Computed values

Compound; Functional; Remark; Result
fcc Pt(110)/cubic Tl2PtCl6(110) interface; r²SCAN+rVV10 with HSE06 band edges; this method failed a lab check: a barrier's change between two metals on one substrate; "n-type Schottky barrier height 0.624 eV; p-type Schottky barrier height 1.94 eV"
B2 TbMg(110)/rhombohedral CdCl2(0001) interface; r²SCAN+rVV10 with HSE06 band edges; "this method failed a lab check: a barrier's change between two metals on one substrate; 4f levels left out"; "n-type Schottky barrier height 0.238 eV; p-type Schottky barrier height 4.62 eV"
film of Cr(110) on Ta2O5(111); r²SCAN+rVV10 with HSE06 band edges; -; n-type Schottky barrier height 0.733 eV
ML GeSe/IrTe2; r²SCAN+rVV10 with HSE06 band edges; this method failed a lab check: a barrier's change between two contacts, against spectra; "n-type Schottky barrier height 1.51 eV; p-type Schottky barrier height 0.357 eV"
rutile RuO2(100)/trirutile ZnSb2O6(100) interface; r²SCAN+rVV10 with HSE06 band edges; this method failed a lab check: a barrier's change between two metals on one substrate; "n-type Schottky barrier height 0.427 eV; p-type Schottky barrier height 2.38 eV"
rhombohedral Ni3Se2(10-11)/trirutile ZnSb2O6(100) interface; r²SCAN+rVV10 with HSE06 band edges; this method failed a lab check: a barrier's change between two metals on one substrate; "n-type Schottky barrier height -0.178 eV; p-type Schottky barrier height 2.99 eV"
trigonal SiTe2(0001)/rock-salt NaH(100) interface, fit 2; r²SCAN+rVV10 with HSE06 band edges; this method failed a lab check: a barrier's change between two metals on one substrate; "n-type Schottky barrier height 4.44 eV; p-type Schottky barrier height 0.453 eV"
P63/mmc Ho(0001) on Fm-3m BaSe(100); r²SCAN+rVV10 with HSE06 band edges; "this method failed a lab check: a barrier's change between two metals on one substrate; 4f levels left out"; "n-type Schottky barrier height 0.0656 eV; p-type Schottky barrier height 2.60 eV"